an adlayer of atomic I on Al/Rh-terminated RhAl(110), 1.01 nm² cell by RPBE//rev-vdW-DF2 (remark: not checked against measurements) => mean formation energy per adsorbate (1.0 per nm², against I2(g)) -1.54 eV, mean formation energy per adsorbate (2.0 per nm², against I2(g)) -1.53 eV, mean formation energy per adsorbate (3.0 per nm², against I2(g)) -1.53 eV, mean formation energy per adsorbate (4.0 per nm², against I2(g)) -1.55 eV, mean formation energy per adsorbate (4.9 per nm², against I2(g)) -1.32 eV, mean formation energy per adsorbate (5.9 per nm², against I2(g)) -1.17 eV
adsorbate layer of SiH3 on NbSi2(10-12) with Si termination, 1.53 nm² surface supercell by optB88-vdW//rev-vdW-DF2 (remark: not checked against measurements; the surface itself rearranges; at best metastable in rev-vdW-DF2) => mean formation energy per adsorbate (8.5 per nm², against SiH4(g) and H2(g)) -0.33 eV
SiH adsorbate layer on the mixed Si–Ti termination of C54 TiSi2(131) (axis convention a < b < c), 1.11 nm² surface supercell by r2SCAN+rVV10//rev-vdW-DF2 (remark: not checked against measurements; at best metastable in rev-vdW-DF2) => mean formation energy per adsorbate (10.9 per nm², against SiH4(g) and H2(g)) -0.49 eV
an adlayer of Cp on Si-terminated TiSi(210) (axes b < c < a), 0.97 nm² cell by optB88-vdW//rev-vdW-DF2 (remark: not checked against measurements; a forced packing, past saturation) => mean formation energy per adsorbate (5.1 per nm², against CH4(g) and H2(g)) 5.86 eV
adsorbate layer of CN on Al3Ti(110) with Al termination, 1.4 nm² surface supercell by rev-vdW-DF2 (remark: not checked against measurements; the surface itself rearranges; at best metastable in rev-vdW-DF2; may be far too high, as forms that rebuild the surface were set aside) => mean formation energy per adsorbate (10.0 per nm², against CH4(g), NH3(g) and H2(g)) 2.16 eV
an adlayer of SiCl on Si-terminated PtSi(011) (axes b < a < c), 1.58 nm² cell by optB88-vdW//rev-vdW-DF2 (remark: not checked against measurements; the surface itself rearranges) => mean formation energy per adsorbate (7.6 per nm², against SiH4(g), HCl(g) and H2(g)) -1.30 eV
an adlayer of atomic C on Ru(10-11), 0.93 nm² cell by r2SCAN+rVV10//rev-vdW-DF2 (remark: the surface itself rearranges) => mean formation energy per adsorbate (11.9 per nm², against CH4(g) and H2(g)) 1.71 eV, mean formation energy per adsorbate (13.0 per nm², against CH4(g) and H2(g)) 1.75 eV, mean formation energy per adsorbate (15.1 per nm², against CH4(g) and H2(g)) 1.87 eV
surface-bound Al(CH3) on the (111) facet of copper, 0.9 nm² surface supercell by optB88-vdW//rev-vdW-DF2 (remark: not checked against measurements; lies above a mixture of thinner and denser layers in rev-vdW-DF2) => mean formation energy per adsorbate (3.3 per nm², against Al(s), CH4(g) and H2(g)) -0.23 eV, mean formation energy per adsorbate (11.1 per nm², against Al(s), CH4(g) and H2(g)) 0.34 eV
adlayer of Me-amd on Ni-terminated δ-Ni2Si(100) (axes b < a < c), 1.05 nm² cell, Me-amd: N,N'-dimethylacetamidinate by RPBE//rev-vdW-DF2 (remark: not checked against measurements) => mean formation energy per adsorbate (1.0 per nm², against CH4(g), NH3(g) and H2(g)) 4.87 eV, mean formation energy per adsorbate (1.9 per nm², against CH4(g), NH3(g) and H2(g)) 4.97 eV, mean formation energy per adsorbate (2.9 per nm², against CH4(g), NH3(g) and H2(g)) 5.08 eV, mean formation energy per adsorbate (3.8 per nm², against CH4(g), NH3(g) and H2(g)) 5.60 eV
atomic Br adlayer on the Si-terminated ZrSi2(021) surface (c < a < b), 0.92 nm² surface supercell by rev-vdW-DF2 (remark: not checked against measurements) => mean formation energy per adsorbate (1.1 per nm², against Br2(g)) -2.24 eV, mean formation energy per adsorbate (2.2 per nm², against Br2(g)) -2.22 eV, mean formation energy per adsorbate (3.3 per nm², against Br2(g)) -2.19 eV, mean formation energy per adsorbate (4.4 per nm², against Br2(g)) -2.05 eV, mean formation energy per adsorbate (5.5 per nm², against Br2(g)) -1.96 eV, mean formation energy per adsorbate (6.6 per nm², against Br2(g)) -1.89 eV
atomic Si adlayer on W(110), 1.14 nm² surface supercell by rev-vdW-DF2 (remark: lies above a mixture of thinner and denser layers in rev-vdW-DF2) => mean formation energy per adsorbate (7.9 per nm², against SiH4(g) and H2(g)) -1.17 eV
SiF adsorbed on Co/Si-terminated CoSi(100), 1.17 nm² surface supercell by rev-vdW-DF2 (remark: not checked against measurements) => mean formation energy per adsorbate (0.9 per nm², against HF(g), SiH4(g) and H2(g)) -1.49 eV, mean formation energy per adsorbate (3.4 per nm², against HF(g), SiH4(g) and H2(g)) -1.83 eV, mean formation energy per adsorbate (5.1 per nm², against HF(g), SiH4(g) and H2(g)) -1.81 eV, mean formation energy per adsorbate (6.8 per nm², against HF(g), SiH4(g) and H2(g)) -1.83 eV, mean formation energy per adsorbate (8.5 per nm², against HF(g), SiH4(g) and H2(g)) -1.79 eV, mean formation energy per adsorbate (10.2 per nm², against HF(g), SiH4(g) and H2(g)) -1.76 eV
N,N'-dimethylacetamidinate (Me-amd) adlayer on Ni/Si-terminated NiSi(111), 1.16 nm² cell, Me-amd: N,N'-dimethylacetamidinate by RPBE//rev-vdW-DF2 (remark: not checked against measurements) => mean formation energy per adsorbate (0.9 per nm², against CH4(g), NH3(g) and H2(g)) 4.42 eV, mean formation energy per adsorbate (1.7 per nm², against CH4(g), NH3(g) and H2(g)) 4.57 eV, mean formation energy per adsorbate (2.6 per nm², against CH4(g), NH3(g) and H2(g)) 4.71 eV, mean formation energy per adsorbate (3.5 per nm², against CH4(g), NH3(g) and H2(g)) 5.44 eV
layer of Br adatoms on the Si-terminated HfSi(210) surface (b < c < a setting), 1.07 nm² surface supercell by rev-vdW-DF2 (remark: not checked against measurements; at best metastable in rev-vdW-DF2; may be far too high, as forms that rebuild the surface were set aside) => mean formation energy per adsorbate (11.2 per nm², against Br2(g)) -1.23 eV
surface-bound Al(CH3) on the (321) facet of molybdenum, 1.11 nm² surface supercell by RPBE//rev-vdW-DF2 (remark: not checked against measurements; a forced packing, past saturation) => mean formation energy per adsorbate (13.5 per nm², against Al(s), CH4(g) and H2(g)) 0.59 eV
SiH3/t-MoSi2(112), Si-terminated surface, 1.24 nm² surface supercell by optB88-vdW//rev-vdW-DF2 (remark: not checked against measurements; the surface itself rearranges) => mean formation energy per adsorbate (8.1 per nm², against SiH4(g) and H2(g)) -0.30 eV
an adlayer of atomic Mo on Si-terminated Mo5Si3(110), 1.01 nm² cell by optB88-vdW//rev-vdW-DF2 (remark: not checked against measurements; at best metastable in rev-vdW-DF2; lies above a mixture of thinner and denser layers in rev-vdW-DF2) => mean formation energy per adsorbate (15.9 per nm², against Mo(s)) 0.69 eV
adlayer of atomic Si on Si-terminated MnP-type RhSi(011) (axes b < a < c), 1.58 nm² surface supercell by optB88-vdW//rev-vdW-DF2 (remark: not checked against measurements; lies above a mixture of thinner and denser layers in rev-vdW-DF2) => mean formation energy per adsorbate (5.1 per nm², against SiH4(g) and H2(g)) -0.24 eV
an adlayer of NH2 on Al-terminated θ-CuAl2(001), 1.46 nm² cell by r2SCAN+rVV10//rev-vdW-DF2 (remark: not checked against measurements; the surface itself rearranges; may be far too high, as forms that rebuild the surface were set aside) => mean formation energy per adsorbate (13.0 per nm², against NH3(g) and H2(g)) -0.80 eV
atomic C adlayer on Ni(111), 0.85 nm² surface supercell by RPBE//rev-vdW-DF2 (remark: not checked against measurements; the surface itself rearranges; at best metastable in rev-vdW-DF2; may be far too high, as forms that rebuild the surface were set aside) => mean formation energy per adsorbate (11.8 per nm², against CH4(g) and H2(g)) 2.13 eV
adsorbate layer of N(CH3)2 on TaSi2(10-12) with Si termination, 1.53 nm² surface supercell by r2SCAN+rVV10//rev-vdW-DF2 (remark: not checked against measurements; the surface itself rearranges) => mean formation energy per adsorbate (4.6 per nm², against CH4(g), NH3(g) and H2(g)) 1.26 eV, mean formation energy per adsorbate (5.2 per nm², against CH4(g), NH3(g) and H2(g)) 1.43 eV, mean formation energy per adsorbate (5.9 per nm², against CH4(g), NH3(g) and H2(g)) 1.64 eV
layer of Cl adatoms on the (110) surface of RuAl with mixed Al-Ru termination, 1.01 nm² surface supercell by rev-vdW-DF2 (remark: not checked against measurements) => mean formation energy per adsorbate (1.0 per nm², against Cl2(g)) -2.28 eV, mean formation energy per adsorbate (3.0 per nm², against Cl2(g)) -2.29 eV, mean formation energy per adsorbate (4.9 per nm², against Cl2(g)) -2.27 eV, mean formation energy per adsorbate (5.9 per nm², against Cl2(g)) -2.27 eV, mean formation energy per adsorbate (7.9 per nm², against Cl2(g)) -2.22 eV, mean formation energy per adsorbate (9.9 per nm², against Cl2(g)) -1.96 eV
an adlayer of CH3C on N-terminated ε-TaN(10-11), 1.12 nm² cell by optB88-vdW//rev-vdW-DF2 (remark: not checked against measurements; the surface itself rearranges; at best metastable in rev-vdW-DF2; a forced packing, past saturation) => mean formation energy per adsorbate (12.5 per nm², against CH4(g) and H2(g)) 2.85 eV
adsorbed NH on the Ru/Si-terminated (110) surface of CsCl-type RuSi, 0.97 nm² surface supercell by optB88-vdW//rev-vdW-DF2 (remark: not checked against measurements; the surface itself rearranges; lies above a mixture of thinner and denser layers in rev-vdW-DF2) => mean formation energy per adsorbate (9.3 per nm², against NH3(g) and H2(g)) -0.09 eV, mean formation energy per adsorbate (13.4 per nm², against NH3(g) and H2(g)) 0.05 eV